Calculated properties

Within DFT (r2SCAN), Ag1 Cd1 F6 Ga1 (No. 163) is found to have an electrons per atom (filled shells, Ga 4p) of 0.5, a band centre from the valence band top (filled shells, Ga 4p) of -5.23 eV, an electrons per atom (filled shells, F 2p) of 5.6 and a band centre from the valence band top (filled shells, F 2p) of -4.05 eV.